Simulation summary

| Compound | Space group | System | Functional | Remark | Result |
|---|---|---|---|---|---|
| H_i in a-In-Ga-O (In:Ga = 1:1) | - | structure 1, 180 atoms per cell, EF = EC, μ = ½E(H2) | HISS | a learned potential made the glass; the activation energy is too high, to judge by measurements | lowest formation energy plus long-range migration barrier (charge +1) 0.66 eV |
| amorphous SiO2 with a surface OH concentration of 4.1 × 10¹⁴ cm⁻² | - | etch step (*O)2SiF2 + SF4(g) → (*O)SiF3 + *OSF3 (SF4 breaking the Si-O back bond; once the site has reacted with 1 HF), central Si with r(Si–F) = 1.57, 1.58 Å and r(Si–O) = 1.59, 1.61 Å before reaction, scissile bond 1.61 Å, A_cell = 1.45 nm² | r2SCAN+rVV10 | one patch of a glass that a learned potential made; one site of one small amorphous model; the surface is metastable, as it has a lower form | highest occupied level of the slab (before the step, relative to vacuum) -8.03 eV; lowest unoccupied level of the slab (before the step, relative to vacuum) -1.70 eV; change in the cell's outward dipole (with the products adsorbed, from the surface before the step) -0.04 e Å |
| hydroxylated monoclinic HfO2(-111), with 2.3 terminal OH and 2.3 bridging OH per nm² | - | those unreacted O-H bonds that were held in place (1 per cell) around the step (O)2HfCl2* + H2O → (O)2HfCl(OH)* + HCl (earlier: HfCl4 binds at O-H and loses Cl as HCl, then the grafted group loses Cl as HCl to another O-H), 1.3 nm² cell | finite-field PBEsol | not checked against measurements; the product may have lower forms; each bond is taken as a local mode | summed infrared intensity of their stretches (after the step, field normal to the surface) 8 km/mol |
| In-Zn-O in the amorphous phase (In:Zn at. ratio 1:2) | - | O atom (bonded to 2 In and 2 Zn at 1.97 to 2.25 Å), defect-free, melt-quenched sample 6 | r2SCAN with semicore states | such values missed their lab check; a learned potential made the glass | quadrupole coupling C_Q of ¹⁷O 5.53 MHz |
| antipolar Pbca phase of ZrO2 with Er substituted on 6.25% of the cation sites and 1.56% of the O sites vacant for charge compensation | - | in-plane cell vectors of the polar phase's (001) plane scaled by +2% biaxial strain, own orientation of lowest energy, one special quasi-random Zr30Er2O63 cell | PBEsol | not checked against measurements | energy relative to the polar Pca21 film -16.2 meV per formula unit |
| aqueous-phase silicon–nitrogen bond hydrolysis assisted by NH3 in silicon nitride modeled as the Si(NHSiH3)(NH2)2-NH2 cluster | - | 3 additional explicit water molecules, 1 M etchant, associative pathway, not the lowest path found | r2SCAN-D4/SMD//B3LYP-D4 | this method missed its lab check; ωB97M-V's Si-N barriers are far below those from measured etch rates | Gibbs energy barrier at 25 °C (largest rise from the reactants or any minimum reached first) 50.1 kJ/mol |
| rutile GeO2 | P42/mnm | Au migration by the interstitial mechanism, path: the lowest for long-range travel along one line, charge +3 | HSE06 | not checked against measurements | lowest principal value of the saddle's elastic dipole less the ground state's orientation average (positive if it expands the crystal) -26.8 eV; middle principal value of the saddle's elastic dipole less the ground state's orientation average (positive if it expands the crystal) 10.8 eV; highest principal value of the saddle's elastic dipole less the ground state's orientation average (positive if it expands the crystal) 10.8 eV |
| amorphous In-Zn oxide (In:Zn = 5:1) | - | O atom (bonded to 3 In and 1 Zn; 2.70 Å from the defect) at an O vacancy holding one H (charge -1; as H on metal; the missing O was bonded to 4 In; nearest metals In at 2.0 Å, In at 2.2 Å, In at 2.3 Å, In at 2.4 Å and Zn at 3.3 Å) | r2SCAN | not checked against measurements; a learned potential made the glass; it may ionize in a larger cell; metals trap two of the electrons, and in HSE06 such forms are almost never as stable as charge +1; without the cell's charged background, about 0.2 eV higher per unit of positive charge; with the core hole its sign may differ | initial-state O 1s binding-energy shift (relative to its element's mean in the defect-free film) 0.05 eV; initial-state O 1s binding-energy shift (relative to the same atom without the defect) 0.01 eV |
| aqueous conversion of [Zn(CH2N5)(OH)(H2O)3] (distorted trigonal bipyramidal, singlet, ligand bound by 1 ring N) to [Zn(CH3N5)(OH)2(H2O)] (tetrahedral, singlet, ligand bound by 1 ring N, protonated at ring N) | - | balanced by liquid water; ligand, in any protonation state: 5-aminotetrazolate | r2SCAN-D4/SMD//B3LYP-D4 with no outer waters | not checked against measurements | standard Gibbs energy change at 25 °C 7.4 kJ/mol |
| NbB2 | P6/mmm | H migration by the interstitial mechanism, no tunneling, in the fastest direction, within the (001) plane | r2SCAN + harmonic transition-state theory | not checked against measurements; the real crystal is probably full of vacancies, unlike this ideal one; most of the impurity would be trapped at vacancies, so a measured diffusivity would be lower | log10 of the diffusivity in m²/s (100 °C) -11.9; log10 of the diffusivity in m²/s (400 °C) -9.6; log10 of the diffusivity in m²/s (800 °C) -8.5; activation energy of diffusion (Arrhenius slope at 400 °C) 0.40 eV; log10 of the diffusion prefactor D0 in m²/s (400 °C) -6.6 |
| monolayer of WS2 | - | one impact of a neutral 25 eV Ar atom, incident along the normal, on a line that passes 1.08 Å from S at the top and 1.12 Å from W 1.6 Å below the top, slab at 0 K, at the moment of the greatest force on the projectile | r2SCAN | not checked against measurements; one trajectory, not a mean | potential energy (relative to the slab at rest and the projectile far away) 10.82 eV |
| otherwise H-covered Si(110) | - | band of the bend of SiH bonded to two Cl and Ge (the higher in wavenumber of 2 such; one mode per cell) at the reacting site after the step SiHCl3(g) → SiHCl2* + Cl* (at two bonded surface atoms (bare Ge and bare Ge)), 1.3 nm² cell | PBEsol | not checked against measurements; the product may have lower forms | infrared intensity (per cell, field normal to the surface) 0.5 km/mol |
| AlN(10-10) passivated with one NH2 group per top-layer Al and one H atom per top-layer N | - | reaction N-AlMeCl* + NH2 → N-AlCl(NH2)* + Me (ligand's substitution by a radical; following N-H* + AlMe2Cl → N-AlMeCl* + CH4; the grafted Al is bonded to one N and one NH2 of the surface), lateral cell size 0.93 nm² | r2SCAN+rVV10 | - | change in the cell's outward dipole (after the step, with any gaseous product gone, from the surface before the step) -0.03 e Å |
| pristine W(110) | - | band of the bend of CH bonded to two C and W (mixed with the C-C stretch of CH bonded to two C and W; bend of CH bonded to two C and two W; the 3rd highest in wavenumber of 7 such; one mode per cell) at the reacting site after the step aniline → NHPh* + H* (aniline dissociates at a bond to H), A_cell = 1.1 nm² | r2SCAN+rVV10 | the product may have lower forms | share of the named motion in the band 53 % |
| C | Fd-3m | Ag on C's site, charge -1, spin 1, about C3v symmetry, nucleus: Ag with 12 C at 1.89 to 2.57 Å, part of the defect and with the most spin | PBEsol on HSE06 geometries | transition-metal guests' couplings missed their lab check; the orbital term is left out, and may be large | axial ¹⁰⁷Ag hyperfine coupling b (A∥ = a + 2b) 16.9 MHz |
| amorphous In-Ga oxide (In:Ga = 2:1) | - | O atom (bonded to 4 In; 3.96 Å from the defect) at interstitial H (charge +1; as a hydroxyl; nearest metals In at 2.5 Å, In at 2.6 Å, In at 2.7 Å, In at 2.7 Å and Ga at 3.2 Å) | r2SCAN | not checked against measurements; a learned potential made the glass; without the cell's charged background, about 0.2 eV higher per unit of positive charge; with the core hole its sign may differ | initial-state O 1s binding-energy shift (relative to its element's mean in the defect-free film) 0.11 eV; initial-state O 1s binding-energy shift (relative to the same atom without the defect) 0.01 eV |
| gas-phase protolysis InCp + PH3 → In(PH2) + CpH | - | - | ωB97M-V//ωB97X-D3(BJ) | - | reaction enthalpy at 298 K 104.4 kJ/mol; Gibbs energy of reaction at 100 °C and 1 bar 91.3 kJ/mol; Gibbs energy of reaction at 200 °C and 1 bar 87.7 kJ/mol; Gibbs energy of reaction at 300 °C and 1 bar 84.2 kJ/mol; Gibbs energy of reaction at 400 °C and 1 bar 80.6 kJ/mol |
| orthorhombic Si2N2O | Cmc2_1, No. 36 | boron–oxygen defect pair (B_Si–O_N), charge -1, spin 1/2, about C1 symmetry, nucleus: Si with 1 O at 1.61 Å and 3 N at 1.73 to 1.74 Å, 2.74 Å from the atom with the most spin | HSE06 | this charge is never the stable one; the isotropic part lacks core polarization | isotropic ²⁹Si hyperfine coupling a -20.8 MHz; axial ²⁹Si hyperfine coupling b (A∥ = a + 2b) -0.90 MHz |
| a single W adatom at a close-packed step of Rh(100) | - | - | PBEsol | the adatom is metastable, as it's lower once it enters or rearranges the surface | energy at the step's foot relative to the terrace -0.444 eV |
| monoclinic Ga2O3 | - | magnesium–sulfur defect pair (Mg_Ga–S_O), charge 0, spin 1/2, on the O site with 3 Ga at a mean 1.91 Å and the Ga site with 6 O at a mean 2.00 Å, about C1 symmetry, nucleus: O with 3 Ga at 1.86 to 2.03 Å and 1 Mg at 2.14 Å, 2.98 Å from the atom with the most spin | DD-PBE0 on HSE06 geometries | this charge is never the stable one | isotropic ¹⁷O hyperfine coupling a -8.61 MHz; axial ¹⁷O hyperfine coupling b (A∥ = a + 2b) -3.17 MHz; net spin on the atom (in its Voronoi cell) 0.018 electrons |
| one F atom replacing one O atom in amorphous In-Ga-Zn oxide (In:Ga:Zn atomic ratio 5:1:3) | - | oxygen position formerly bound to one zinc (2.06 Å) and three indium atoms (2.09, 2.12, 2.46 Å) | DD-PBE0 | a learned potential made the glass; not checked against measurements; one site in one model | Fermi level, counted upwards from the conduction band minimum, at which the ion takes two electrons and parts into a neutral O vacancy and a distant ion (charge +1) 0.66 eV |
| rutile (TiO2) | - | substitutional iridium impurity at the titanium site, net magnetization 0 μB (q = -1), 1 μB (q = -2) | HSE06 | depends on the cell's size; such values missed their lab check | relaxation energy (charge -1, from the geometry of charge -2) 0.87 eV; Huang Rhys factor (charge -1, from the geometry of charge -2) 27; effective phonon energy (charge -1, along the -1/-2 configuration coordinate) 26 meV; effective phonon energy (charge -2, along the -1/-2 configuration coordinate) 23 meV |
| homogeneous gas-phase silylation step SiF4 + Si2Cl6 → SiCl3SiF3 + SiCl3F | - | - | ωB97M-V//ωB97X-D3(BJ) | not checked against measurements | activation enthalpy at 298 K (from separated reactants, singlet path) 288.1 kJ/mol |
| wurtzite GaN | P63mc | B on Ga's site next to In on Ga's site, charge +1, spin 1/2, about C1 symmetry, nucleus: Ga with 4 N at 1.93 to 1.95 Å, 1.93 Å from the atom with the most spin, the lower in isotropic coupling's size of 2 such | r2SCAN on HSE06 geometries | the isotropic part lacks core polarization; in a test radical the isotropic part was over 25% off the all-electron value | isotropic ⁶⁹Ga hyperfine coupling a -101 MHz; axial ⁶⁹Ga hyperfine coupling b (A∥ = a + 2b) -0.45 MHz |
| Ni2AuSn4 | R-3m | - | TASK | not checked against measurements | ballistic conductance per area (across the (0001) plane) 0.429 ×10¹⁵ S/m²; ballistic conductance per area (across the (10-10) plane) 0.674 ×10¹⁵ S/m²; ballistic conductance per area (across the (11-20) plane) 0.651 ×10¹⁵ S/m²; ballistic conductance per area (across the (10-11) plane) 0.672 ×10¹⁵ S/m²; ballistic conductance per area (mean over all planes) 0.580 ×10¹⁵ S/m² |
| β-Si3N4 (0001) with surface densities of 6.0 nm⁻² for OH and 6.0 nm⁻² for NH | - | surface O atom (bonded to H and Si, and to Ga of the adsorbate; accepting an H bond from N, donating an H bond to N; 0.1 Å below the adsorbate-free surface's top heavy atom) beside intact adsorbed GaMe3, coverage 0.67 × 10¹⁴ cm⁻² | r2SCAN+rVV10 | the surface is metastable, as it has a lower form | bond length O-H 1.00 Å; bond length O-Si 1.65 Å; bond length O-Ga (to the adsorbate) 2.20 Å; hydrogen-bond length from H to its acceptor (accepted from N) 2.25 Å; hydrogen-bond length from H to its acceptor (donated to N) 1.77 Å |
| Ru(0001)-(2×2)-O (hcp hollow, 1/4 ML) | - | band of the symmetric Ru-C stretch of CH bonded to two C and Ru (one mode per cell) at the reacting site after the step RuCp2 → C10H9Ru* + H* (RuCp2 dissociates at a C-H bond of a ring), A_cell = 1.0 nm² | PBEsol | not checked against measurements; the product may have lower forms | infrared intensity (per cell, field normal to the surface) 1.7 km/mol |
| 4H-SiC | - | substitutional vanadium impurity at the silicon site complexed with a silicon vacancy, hk configuration on the Si sublattice, M = 0 μB (q = +1) and 1 μB (q = 0), metastable geometry in the +1 charge state | HSE06 | the same atoms are lower as another defect; the spin is unsure; may be a broken-symmetry spin state; such values missed their lab check | emission width at 0 K (electron capture at charge +1) 0.36 eV |
| amorphous In-Ga-Zn oxide (In:Ga:Zn = 1:3:6) | - | Zn atom (neighbours O at 1.93, 2.01 and 2.09 Å; H at 1.63 Å; nearest metal In at 3.14 Å; 1.63 Å from the defect) at an O vacancy holding one H (charge -1; as H on metal; the missing O was bonded to 4 Zn; nearest metals Zn at 1.6 Å, Zn at 1.8 Å, Zn at 1.8 Å, Zn at 2.3 Å and Zn at 3.1 Å) | r2SCAN | such values missed their lab check; a learned potential made the glass; metals trap two of the electrons, and in HSE06 such forms are almost never as stable as charge +1 | quadrupole coupling C_Q of ⁶⁷Zn -12.8 MHz; field-gradient asymmetry η 0.40 |
| tetragonal (P42/nmc) HfO2 with N on 3.12% of the anion sites and H on 3.12% of the anion sites | - | stress-free, Hf32O60N2H2 cell | r2SCAN | not checked against measurements; the tetragonal cell is distorted, and is tetragonal only on average | calculated band gap (counting any defect levels) 4.33 eV |
| AlCl3* on RuAl(100) (Al-terminated) with 5.6 Cl per nm² pre-adsorbed | - | lateral cell area: 1.07 nm² | rev-vdW-DF2 | this method missed its lab check on clean surfaces; the search may have missed a lower arrangement of the layer | adsorption energy (negative if bound) -2.05 eV; change in adsorption energy from the clean surface (positive if weaker) 0.49 eV |
| the product complex of the gas-phase protolysis MoHCp(CO)3 + CH3OH → MoH(CH3O)(CO)3 + CpH | - | singlet | ωB97X-D3(BJ) | - | Mo-C distance (bond that the reaction breaks) 2.24 Å; Mo-C Mayer bond order (bond that the reaction breaks) 2.55; H-O distance (bond that the reaction breaks) 2.22 Å; H-O Mayer bond order (bond that the reaction breaks) 0.00; Mo-O distance (bond that the reaction forms) 2.12 Å; Mo-O Mayer bond order (bond that the reaction forms) 0.69 |